First-principles data

According to r2SCAN+U, NiNbSbO6 in P42nm has a calculated band gap of 2.71 eV.
At the r2SCAN, with independent particles level, orthorhombic rhenium ruthenium osmium boride ReRuOsB$_6$ in Amm2 shows a film's extinction coefficient k at 248 nm of 2.27 and a film's refractive index n at 248 nm of 2.93.